When solid Ti(C5H4tBu)(C5H7N2)Cl2 (C5H7N2 has SMILES Cc1cc(C)[n-]n1) (molecular crystal, space group P-1, 2 formula units per primitive cell) is calculated with r2SCAN-D4//rev-vdW-DF2 (remark: the same calculation in rev-vdW-DF2 missed its lab check on differences between like compounds), the ΔE_sub (static, no vibrations) is 115.4 kJ mol⁻¹, the subl. enthalpy (298 K) is 110.1 kJ mol⁻¹ and the D4 dispersion correction to the static sublimation energy is 68.6 kJ mol⁻¹.
We ran DFT (PBEsol) on rutile TiO2 with 2 In for Ti and 2 interstitial H in 8 formula units (lowest arrangement found, stress-free, space group Pm, the ideal rutile cell's axes a ≤ b, single domain at 0 K and fixed strain) (remark: the same calculation in r2SCAN+rVV10 missed its lab check; the cell is polar, so this may be a frozen ferroelectric's response; undoped rutile TiO2 comes out much too soft) and found that its large-signal permittivity along b over ±1 MV/cm is 83.8, its polarization change ΔP along b under a field of 1 MV/cm applied in the stiffer sense is 5.82 μC/cm², its energy storage density at 1 MV/cm along b, in the stiffer direction is 2.74 J/cm³, its field-induced polarization at 1 MV/cm along b in the softer sense is 8.84 μC/cm² and its energy storage density at 1 MV/cm along b, in the softer direction is 4.68 J/cm³.
We ran r2SCAN+rVV10 on TaCl5 adsorbed on bare Ta(110) (coverage 0.81 per nm², intact) (remark: this method missed its lab check; at best metastable, as a reacted form is lower in r2SCAN+rVV10) and found that its adsorption energy (negative if bound) is -5.72 eV.
When a pair of substitutional molybdenum (replacing ruthenium) and interstitial carbon atoms in Ru (elemental ruthenium) (P6_3/mmc) (96-site supercell, 4.53 Å apart, sharing 1 host neighbour, C beside 6 Ru) is calculated with DFT (r2SCAN) (remark: not checked against measurements; may not be converged with the k-mesh), the binding energy E_b (positive values indicate an attractive interaction) is 0.008 eV.
We ran RPBE + transition-state theory with a kT/h prefactor on a Si dangling bond (backed by two Si and one Ge, a model of the Pb1 centre) near the interface of SiO2/Si0.5Ge0.5(001) interface with the Si0.5Ge0.5 strained to Si (1.0 Å into the Si0.5Ge0.5 from interface 1, total charge 0, reaction: Si• + H2O → Si-OH + H) (remark: one path at one site in one model; the released atom ends up bonded, not free; an end point may not be fully relaxed; not checked against measurements) and found that its log10 of the zero-point-energy-corrected forward reaction frequency in Hz (s⁻¹) at 125 °C is -7.7 and its log10 of the zero-point-energy-corrected forward reaction frequency in Hz (s⁻¹) at 400 °C is 0.9.
When the reaction HCl* → Cl* + H* on Si-terminated IrSi(011) (axes b < a < c) precovered with 8.9 Cl per nm² (1.57 nm² cell) is calculated with harmonic transition-state theory on RPBE//rev-vdW-DF2 (remark: any barrier to entering the layer is left out), the log10 of the reactive sticking coefficient at 300 °C, neglecting site blocking by the layer is -10.6.
We ran r2SCAN molecular dynamics on one impact of a neutral 5 eV H atom on adsorbate-free W(110) (incident along the normal, on a line that passes 0.87 Å from W at the top and 0.84 Å from W 2.1 Å below the top, slab at 0 K, depths below the host's highest atom, negative above it) (remark: one trajectory, not a mean; leaves out the loss to the electrons, which may be larger) and found that its projectile KE after 0.3 fs is 5.57 eV, its projectile KE after 2.1 fs is 6.74 eV, its projectile KE after 3.8 fs is 7.33 eV, its projectile KE after 5.7 fs is 3.90 eV, its projectile KE after 6 fs is 3.67 eV and its projectile KE after 7.8 fs is 7.01 eV.
When Mn on Si's site in diamond cubic Si (Fd-3m) (charge +1, 2 unpaired electrons, no free-carrier scattering, 1e20 defects/cm³) is calculated with HSE06 (partly with r2SCAN force constants) + T-matrix and Boltzmann transport (remark: the same calculation in r2SCAN missed its lab check on dopants that give free carriers; leaves out scattering by the defect's spin or reorientation; from a small supercell, whose images affect the defect strongly), the lattice thermal conductivity κ_L at 200 K is 110 W/m·K, the lattice thermal conductivity κ_L at 400 K is 60.7 W/m·K and the lattice thermal conductivity κ_L at 600 K is 43.4 W/m·K.
We ran DFT (PBEsol) on the band of the O-H stretch of OH bonded to B and Hf (mixed with the O-H stretch of weakly hydrogen-bonded OH bonded to Si; one mode per cell) at the reacting site after the step B-O-H* + HfCl4 → B-O-HfCl3* + HCl (earlier: BCl3 binds at O-H and loses Cl as HCl, then H2O replaces the grafted group's Cl with OH, releasing HCl (twice)) on α-cristobalite SiO2(101) surface with 4.9 single silanol groups per nm² (1.6 nm² cell) (remark: the product may have lower forms) and found that its mean internuclear distance r of the bonds taking part in the stretch is 0.975 Å.
When an isolated Cu adatom on Pt(111) under 3% biaxial compressive strain is calculated with DFT (PBEsol) (remark: not checked against measurements), the hopping barrier along the easiest diffusion direction is 0.161 eV.
When isolated Sc atom on a suspended pristine 1T-HfS2 monolayer (at the transition state for passing through) is calculated with r2SCAN+rVV10, the atom–sheet distance, measured from the sheet's mid-plane is 0.71 Å, the Bader charge of Sc is 1.59 e, the nearest-neighbour Sc–S distance is 2.46 Å, the nearest-neighbour Sc–Hf distance is 2.72 Å and the E_def(sheet) is 4.92 eV.
We ran LDA on r2SCAN+rVV10 geometries on an unsupported (011) nanosheet comprising 8 cationic layers of orthorhombic Pca21-ZrO2 (polar axis c, with 1 H2O taken up on each face and 1 × (H⁺ taken off on the positive face and H⁺ added on the negative face) per 38 Å² cell) (remark: not checked against measurements; the bare film is only metastable) and found that its change in total energy per cell when the adsorbate-free film takes up H2O (negative if stabilizing) is -4.722 eV.